Computed values

With RPBE//r2SCAN+rVV10, we obtain for the reaction O-SiH2(NEt2)* + H2O → O-SiH2(OH)* + HNEt2 (co-reactant's ligand exchange; following O-H* + SiH2(NEt2)2 → O-SiH2(NEt2)* + HNEt2; the grafted Si is bonded to one O of the surface) on amorphous InGaZnO4 with an areal OH density of 6.9 groups/nm² (surface cell area 1.16 nm²) (remark: r2SCAN+rVV10 missed its lab check on barriers; a lower path may exist; one patch of a glass that a learned potential made) an activation barrier from the adsorbed state of 0.73 eV, a ΔE_TS with reactants at infinite separation as reference of 0.41 eV, a reverse barrier from the adsorbed products of 1.11 eV and a max(E_j − E_i) over all states i and later states j of the reaction path, including the desorbed state of 0.73 eV. Calculations on the ligand transfer O* + Hacac → O-H* + acac*, which hands acac to a top Cu atom (originally bonded to 1 O) on bare (111) facet of Cu2O (surface unit cell of 1.24 nm²) with HSE06-D3(BJ)//r2SCAN+rVV10 (remark: not checked against measurements) yield an intrinsic activation energy (relative to the adsorbed reactant) of -0.02 eV, a saddle-point energy relative to the separated reactants of -1.59 eV and a reverse reaction barrier of 0.03 eV. Calculations on the ligand transfer O* + Hacac → O-H* + acac*, which hands acac to a top In atom (originally bonded to 5 O) on bare bixbyite In2O3(111) (1.78 nm² cell) with rev-vdW-DF2//r2SCAN+rVV10 (remark: not checked against measurements) yield an intrinsic activation energy (relative to the adsorbed reactant) of 0.27 eV, a saddle-point energy relative to the separated reactants of -0.85 eV, a reverse reaction barrier of 0.45 eV and an overall energy barrier (largest energy rise from any state to any later state) of 0.27 eV. With HSE06-D3(BJ)//r2SCAN+rVV10 with a ωB97M-V cluster correction, we obtain for the etch step (*Ge)2(*GeCl)GeCl + MeOH(g) → (*Ge)2(*GeCl)Ge(OCH3) + HCl(g) (MeOH replacing Cl) on Ge(100)-(2×1), with one Cl on each dimer atom (1.28 nm² cell) (remark: r2SCAN+rVV10 missed its lab check on barriers; the saddle may be that of another motion) an energy barrier from the adsorbed reactants to the transition state of 0.73 eV, a saddle-point energy relative to the separated-reactant asymptote of 0.40 eV, a reverse barrier from the adsorbed products of 0.17 eV and a max(E_later − E_earlier) over all pairs of states on the reaction pathway, desorption included of 0.80 eV. Calculations on the reaction Hf(OiPr)4 → Hf(OiPr)3* + OiPr* (Hf(OiPr)4 = tetraisopropoxohafnium) on clean copper (111) surface (1.48 nm² surface unit cell) with optB88-vdW//r2SCAN+rVV10 (remark: r2SCAN+rVV10 missed its lab check on barriers) yield an E_a from the adsorbed state of 0.59 eV and a ΔE‡ relative to the separated reactants of -1.11 eV. Calculations on the reaction SiHCl2* → SiCl2* + H* (decomposition of an adsorbed fragment; the group's H moves to a surface Ge atom that is two bonds from its site, and its Si atom bonds to a surface Ge atom that is three or more bonds from its site) at the two atoms of one dimer (Ge-SiHCl2 and Ge-H) on Ge-terminated Si(001)-(2×1), clean apart from the reaction site, with Ge as the top atomic layer (surface cell area 2.36 nm²) with rev-vdW-DF2//r2SCAN+rVV10 (remark: r2SCAN+rVV10 missed its lab check on barriers; a bare dimer is flat rather than buckled in some state; a lower path may exist; a spin crossing wasn't calculated; its electronic state is in doubt) yield a forward reaction barrier, E_a,fwd of 1.55 eV and an E_a,rev (from an intermediate) of 0.42 eV. Calculations on the etch step (*O)2(*S)SiF + H2O(g) → (*O)(*S)SiF(OH) + *OH (H2O breaking the Si-O back bond; S in place of one of the site's O neighbours) on α-cristobalite SiO2(101) with 4.9 single Si-OH groups per nm² (surface unit cell of 1.63 nm²) with rev-vdW-DF2//r2SCAN+rVV10 (remark: r2SCAN+rVV10 missed its lab check on barriers) yield an intrinsic activation energy (relative to the adsorbed reactant) of 1.78 eV, a saddle-point energy relative to the separated reactants of 1.18 eV and a reverse reaction barrier of 0.78 eV. With HSE06-D3(BJ)//r2SCAN+rVV10, we obtain for the reaction NH2* + Hthd → thd* + NH3 (Hthd = 2,2,6,6-tetramethyl-3,5-heptanedione (enol)) on amorphous Si3N4, surface groups: 4.3 NH2/nm² + 4.3 NH/nm² (2.33 nm² surface unit cell) (remark: r2SCAN+rVV10 missed its lab check on barriers; a higher saddle may lie on the way; its edge-sharing tetrahedra may be unusually reactive; one patch of a glass that a learned potential made; the slab has a lower form) an E_a from the adsorbed state of 1.02 eV and a ΔE‡ relative to the separated reactants of 0.14 eV. Calculations on the etch step HBr(g) → Br (on 1 Ti) + H (on 1 O) (HBr splitting its H-Br bond, starting over Ti and O) on fluorinated anatase TiO2(001), with 4.7 terminal F per nm² (1.28 nm² cell) with r2SCAN+rVV10 (remark: not checked against measurements; a higher saddle may lie on the way; the saddle covers only a later part of the step) yield an intrinsic activation energy (relative to the adsorbed reactant) of 0.20 eV, a saddle-point energy relative to the separated reactants of -0.11 eV and an overall energy barrier (largest energy rise from any state to any later state) of 0.20 eV. Calculations on the reaction SiH3* + H* → SiH2* + H2(g) (elimination from an adsorbed fragment; the group's H leaves with the other site's H) at the two atoms of one dimer (Si-SiH3 and Si-H) on otherwise H-covered Si(001) with a (2×1) reconstruction (surface cell area 2.36 nm²) with r2SCAN+rVV10 (remark: not checked against measurements) yield a forward reaction barrier, E_a,fwd of 2.74 eV and a max(E_j − E_i) over all states i and later states j of the reaction path, including the desorbed state of 2.74 eV. Calculations on the reaction C3H9Si* + H2O → C3H10Si + OH* at a full inhibitor layer of (dimethylamino)trimethylsilane (bound by SiMe3(NMe2) → SiC3H9* + C2H6N*; 1.3 per nm²) on pristine C54-TiSi2(001) (1.57 nm² surface unit cell) with RPBE//r2SCAN+rVV10 (remark: r2SCAN+rVV10 missed its lab check on layers' densities and losses; the slab has a lower form) yield an E_a from the adsorbed state of 0.46 eV, a ΔE‡ relative to the separated reactants of 0.38 eV, a ΔE, separated reactants → adsorbed products of -1.14 eV, a reaction energy from the separated reactants to the separated products of -1.32 eV and a gaseous product desorption energy of -0.18 eV. With RPBE//r2SCAN+rVV10, we obtain for the etch step *AlCl + *Cl → AlCl2(g) (the Al is an adatom, and takes Cl from the terrace) on RuAl(110) with 6.0 Cl per nm² on its terrace (1.00 nm² cell) (remark: not checked against measurements; its electronic state is in doubt; r2SCAN+rVV10's magnetism here may be an artefact) a ΔE‡ of 0.13 eV and a reverse barrier from the adsorbed products of 0.15 eV. With rev-vdW-DF2 on r2SCAN+rVV10 geometries, we obtain for the reaction Si-N + HBr → Si-Br + H-N of one molecule with one Si-N bond in hydrogenated amorphous silicon carbonitride (SiCN:H) with 39% H (modelled as Si36N22C28H54) (at the bond with the lowest transition state found) (remark: barely checked against measurements; the glass is a bond-switching model; probably about 0.2 eV too low, to judge by coupled cluster on molecules) a reaction barrier measured from the molecule's most stable state beside the bond of 0.30 eV. With rev-vdW-DF2 on r2SCAN+rVV10 geometries, we obtain for the reaction B-N + H2O → B-OH + H-N of one molecule with one B-N bond in amorphous SiBCN network in which 8% of the atoms are hydrogen (simulation cell Si28B24N54C8H10) (one scissile bond of 1.45 Å picked for a low-energy TS, attacked B centre bearing 3 N, departing N bearing 1 H and 2 B at 104° and 118° to the scissile bond) (remark: barely checked against measurements; the glass is a bond-switching model; other bonds change too; this glass's gap and easiest reactions may be those of defects; probably about 0.2 eV too low, to judge by coupled cluster on molecules; includes the molecule's move from another atom, where it may react more easily; the attacked bond doesn't fully break) a reaction barrier measured from the molecule's most stable state beside the bond of 0.80 eV. Calculations on the reaction SiH3(g) + H* → SiH4(g) (abstraction by a radical) at a surface C atom at a step's edge on H-covered 4H-SiC(0001) surface with steps one bilayer high (surface cell area 2.62 nm²) with ωB97M-V//r2SCAN+rVV10 with a CCSD(T) cluster correction (remark: r2SCAN+rVV10 missed its lab check on barriers; a barrierless path may exist) yield an activation barrier from the adsorbed state of 0.80 eV, a ΔE_TS with reactants at infinite separation as reference of 0.56 eV, a reverse barrier from the adsorbed products of 0.31 eV and a max(E_j − E_i) over all states i and later states j of the reaction path, including the desorbed state of 0.80 eV. With rev-vdW-DF2//r2SCAN+rVV10, we obtain for the reaction Sn (adatom) + Ga (top layer) → Sn (top layer) + Ga (adatom) (an adatom's exchange into the top layer) on clean (110)-oriented GaSb surface (surface cell area 1.58 nm²) (remark: not checked against measurements) a forward reaction barrier, E_a,fwd of 0.85 eV and an E_a,rev of 1.04 eV. Calculations on the etch step *AlF + HCl(g) → *AlF-Cl + H (on 1 N) (HCl splitting its H-Cl bond) on AlN(10-10) surface with one terminal Al-F bond per top-layer Al and one terminal N-H bond per top-layer N (0.93 nm² supercell) with HSE06-D3(BJ)//r2SCAN+rVV10 (remark: not checked against measurements; a higher saddle may lie on the way) yield an energy barrier from the adsorbed reactants to the transition state of 2.21 eV, a saddle-point energy relative to the separated-reactant asymptote of 1.77 eV and an E_a,rev of 1.18 eV. With optB88-vdW//r2SCAN+rVV10, we obtain for the reaction Mo(C6H6)2 → Mo(C6H6)* + C6H6 at a full inhibitor layer of bis(dimethylamino)dimethylsilane (bound by SiMe2(NMe2)2 + H* → SiC4H12N* + C2H7N; 1.8 per nm²), less one molecule per cell, on amorphous Al2O3 with 7.2 OH per nm² (1.11 nm² cell) (remark: not checked against measurements; from a constrained structure, not a true saddle; one patch of a glass that a learned potential made; the slab has a lower form; the true top may be higher) an E_a from the adsorbed state of 1.01 eV. With HSE06-D3(BJ)//r2SCAN+rVV10, we obtain for the reaction O-H* + MoOCl4 → O-MoOCl3* + HCl (first ligand exchange) on hydroxylated monoclinic HfO2(-111), with 2.3 terminal OH and 2.3 bridging OH per nm² (1.31 nm² cell) (remark: r2SCAN+rVV10 missed its lab check on barriers; a lower path may exist) an activation barrier from the adsorbed state of 0.67 eV, a ΔE_TS with reactants at infinite separation as reference of -1.19 eV and a reverse barrier from the adsorbed products of 1.18 eV. With r2SCAN+rVV10, we obtain for the reaction Ru(EtCp)(dmpd) → Ru(EtCp)* + dmpd* (Ru(EtCp)(dmpd) = (2,4-dimethylpentadienyl)(ethylcyclopentadienyl)ruthenium) at a full inhibitor layer of acetylacetone (enol) (bound by Hacac → C5H7O2* + ½ H2; 3.4 per nm²), less one molecule per cell, on TiN (100), bare (1.78 nm² surface unit cell) (remark: not checked against measurements; from a constrained structure, not a true saddle; its electronic state is in doubt) an E_a from the adsorbed state of 4.99 eV. With r2SCAN+rVV10, we obtain for the ligand transfer F* + SiCl2(CH3)2 → Cl* + SiFCl(CH3)2, which hands Cl to a top Zn atom (originally bonded to 4 F and 1 O) on surface-fluorinated wurtzite ZnO(10-10), θ(F) = 11.9 nm⁻² (surface unit cell of 1.34 nm²) (remark: this method missed its lab check on barriers; a higher saddle may lie on the way; the surface is metastable, as it has a lower form) an intrinsic activation energy (relative to the adsorbed reactant) of 0.60 eV, a saddle-point energy relative to the separated reactants of -0.08 eV, a reverse barrier from the adsorbed products of 1.41 eV and a largest cumulative energy rise from any state to a later one on the reaction and desorption pathway of 0.60 eV. With HSE06-D3(BJ)//r2SCAN+rVV10, we obtain for the reaction Zn(C2H5)2(g) → ZnC2H5* + C2H5* (dissociative adsorption) at the two atoms of one dimer (bare As and bare As) on clean GaAs(001)-c(4×4)β (the dimer is the middle one of its block, 1.28 nm² cell) (remark: r2SCAN+rVV10 missed its lab check on barriers; other bonds change too; the saddle covers only part of the step) an activation barrier from the adsorbed state of 1.46 eV and a ΔE_TS with reactants at infinite separation as reference of 0.68 eV. With RPBE//r2SCAN+rVV10, we obtain for the reaction C6H15O3Si* + H2O → Si(nPr)(OMe)3 + OH* at a full inhibitor layer of trimethoxy(propyl)silane (bound by Si(nPr)(OMe)3 → SiC6H15O3* + ½ H2; 1.9 per nm²) on clean ruthenium (0001) surface (1.57 nm² surface unit cell) (remark: r2SCAN+rVV10 missed its lab check on layers' densities and losses) an E_a from the adsorbed state of 0.84 eV, a ΔE‡ relative to the separated reactants of 1.37 eV, a ΔE, separated reactants → adsorbed products of -0.21 eV, a reaction energy from the separated reactants to the separated products of -1.83 eV and a gaseous product desorption energy of -1.62 eV. With rev-vdW-DF2//r2SCAN+rVV10, we obtain for the reaction OH* + Hacac → acac* + H2O (Hacac = acetylacetone (enol)) on amorphous MoO3 with 4.1 OH/nm² (model of the native oxide on Mo) (1.46 nm² surface unit cell) (remark: r2SCAN+rVV10 missed its lab check on barriers; a structure isn't fully relaxed; one patch of a glass that a learned potential made) an E_a from the adsorbed state of 0.44 eV.